Si<sub>3</sub>N<sub>4</sub> (amorphous), reaction Si-N + H2 → Si-H + H-N of one molecule with one Si-N bond, at one 1.66 Å bond picked for a low transition state and for a low product, with the attacked Si bonded to 4 N, and the leaving N to 2 Si at an angle of 113° to the bond, with the molecule beside it, before it reacts
functional: r2SCAN+rVV10
remark: a learned potential made the glass
Bader charge on the attacked Si atom: 3.06 e
QTAIM charge of the leaving N atom: -2.18 e
Bader charge of the molecule's attacking hydrogen: -0.25 e
atoms-in-molecules (AIM) net charge of the transferred hydrogen: 0.18 e

calcium monosilicide (Cmcm, #63), vacancies created by randomly removing Si atoms, 12% of Si sites, equivalent to 6.2 per 100 total lattice sites
functional: DFT (PBEsol)
typical Si–Si nearest-neighbor distance: 2.42 Å
typical distance d(Si–Ca) to the closest Ca atom: 3.02 Å
typical Ca–Ca nearest-neighbor distance: 3.54 Å

Mo3Si surface alloy on Mo(110), confined to the top layer
functional: r2SCAN+rVV10
remark: the added element's arrangement is assumed
work function: 4.55 eV

interstitial O near the interface of amorphous Al2O3 on amorphous InGaZn4O7, 2.5 Å into the amorphous InGaZn4O7 from interface 2, bonded to 3 In at charge 0, bonded to 3 In at charge -2, Fermi level at the VBM of amorphous InGaZn4O7, against O2 molecules
functional: hybrid DFT (HSE06)
remark: one site in one model; includes a wider rearrangement of the stack; not converged with the cell's size; not checked against measurements
formation energy of the defect with charge q = -2: 4.61 eV

CF<sub>3</sub>C(O)CC(O)CF<sub>2</sub>O(ads) → CF<sub>3</sub>C(O)CC(O)CFO(ads) + F(ads) on the Cu(111) surface
functional: RPBE//rev-vdW-DF2
activation barrier relative to the adsorbed reactant: 0.40 eV

Lu,Ta-codoped polar orthorhombic Hf<sub>0.5</sub>Zr<sub>0.5</sub>O<sub>2</sub> (Pca2₁) with 6.25% Lu and 6.25% Ta on the cation sites, no applied stress, random alloy modelled by one Hf<sub>14</sub>Zr<sub>14</sub>Lu<sub>2</sub>Ta<sub>2</sub>O<sub>64</sub> SQS, single-domain, axis convention: 1 the longest axis, 3 parallel to P on the fluorite-referenced branch
functional: r2SCAN+rVV10
electronic (clamped-ion) part of the piezoelectric coefficient e33: 0.64 C m⁻²
e33, ionic part: -2.14 C m⁻²
clamped-ion elastic constant C33: 438 GPa

WOI<sub>2</sub>(ads) → WOI(ads) + I(ads) on Si-terminated tetragonal WSi<sub>2</sub>(112)
functional: rev-vdW-DF2
remark: this method missed its lab check; the surface itself rearranges; no saddle, as the path falls straight to the products; the top lies below the separated reactants or products
ΔE<sub>max</sub> of the proposed path vs. adsorbed reactant: -0.10 eV

amorphous InGaZnO<sub>4</sub> with a low mass density of 5.53 g cm⁻³, In atom (with a share of the trapped electrons; neighbours O at 2.11, 2.25, 2.34 and 2.50 Å; nearest metal In at 3.25 Å; 2.19 Å from the defect) at an O vacancy (charge 0; the missing O was bonded to 1 In, 1 Ga and 1 Zn; nearest metals Zn at 2.2 Å, In at 2.2 Å, Ga at 2.6 Å, Zn at 3.2 Å and Zn at 3.3 Å)
functional: HSE06 ΔSCF on r2SCAN geometries
remark: not checked against measurements; a learned potential made the glass; it may ionize in a larger cell
In 3d core-level binding energy shift relative to the In average in the defect-free film: -1.56 eV

monoclinic hafnium oxide, Ta<sub>i</sub>, spin-polarized, total moment 0 μB at charge state +3 and 1 μB at charge state +2
functional: hybrid DFT (HSE06)
remark: the spin is unsure
(+3/+2) defect level above the top of the valence band: 3.38 eV
(+3/+2) defect level below the bottom of the conduction band: 2.34 eV

fluorinated β-Ga2O3(010), with 11.6 F per nm², reaction Ga(Me2amd)3* → Ga vacancy + Ga(Me2amd)3(g) (Me2amd = N,N'-dimethylacetamidinate) at a top Ga atom (originally bonded to 3 F and 2 O), 1.37 nm² cell
functional: ωB97M-V//r2SCAN+rVV10
remark: not checked against measurements; a state is an ion pair, not a neutral adsorbed molecule; a state may be metastable; the surface is metastable, as it has a lower form
energy to desorb the etch product: 5.71 eV

gas-phase dissociation Rh(C5Me5)(CO)2⁻ → Rh(CO)2⁻ + C5Me5
functional: ωB97M-V//ωB97X-D3(BJ)
remark: not checked against measurements
dissociation energy (T = 0 K): 2.12 eV

adsorbate-free Ir(111), N atom (bonded to 2 N, and to Ir of the surface) of intact adsorbed benzotriazole, adsorbed at an areal density of 0.98/nm²
functional: PBEsol ΔSCF on r2SCAN+rVV10 geometries
remark: its lab check passed, but had no case like this
N 1s core-electron binding energy (CEBE) from E<sub>F</sub> on a scale anchored to one measured line: 399.45 eV

gas-phase reaction SnBr3 → SnBr2 + Br
functional: a collision-limit estimate on CCSD(T)//PBE0-D3(BJ)
remark: not checked against measurements
log10 of an upper bound on the high-pressure rate constant in s⁻¹ at 200 °C: 2.1
log10 of an upper bound on the high-pressure rate constant in s⁻¹ at 300 °C: 4.6
log10 of an upper bound on the high-pressure rate constant in s⁻¹ at 400 °C: 6.4

Pt5TlAs (P4/mmm), r2SCAN structure
functional: DFT (r2SCAN)
ballistic-limit conductance per cross-sectional area, current crossing the (001) plane: 0.221 ×10¹⁵ S/m²
ballistic-limit conductance per cross-sectional area, current crossing the (100) plane: 0.175 ×10¹⁵ S/m²
ballistic-limit conductance per cross-sectional area, current crossing the (110) plane: 0.187 ×10¹⁵ S/m²
ballistic-limit conductance per cross-sectional area, current crossing the (101) plane: 0.198 ×10¹⁵ S/m²
ballistic-limit conductance per cross-sectional area, current crossing the (111) plane: 0.197 ×10¹⁵ S/m²

(10-10) facet of LaCl<sub>3</sub>, reaction La* + Cl* + Hacac(g) → La(acac)* + HCl(g) at a top La atom (originally bonded to 8 Cl), 1.96 nm² surface cell
functional: ωB97M-V//r2SCAN+rVV10
remark: not checked against measurements
ΔE of ligand uptake: -0.31 eV

unsupported 8-cation-layer Hf<sub>0.5</sub>Zr<sub>0.5</sub>O<sub>2</sub> (-111) slab cleaved from the monoclinic P21/c phase, alternating Hf and Zr planes, bare surfaces
functional: r2SCAN+rVV10
remark: not checked against measurements
effective coordination number (ECoN) of cation layer 1 from the higher-vacuum-level surface: 5.8
effective coordination number (ECoN) of cation layer 2 from the higher-vacuum-level surface: 6.8
effective coordination number (ECoN) of cation layer 3 from the higher-vacuum-level surface: 6.7
effective coordination number (ECoN) of cation layer 4 from the higher-vacuum-level surface: 6.7
effective coordination number (ECoN) of cation layer 5 from the higher-vacuum-level surface: 6.7
effective coordination number (ECoN) of cation layer 6 from the higher-vacuum-level surface: 6.7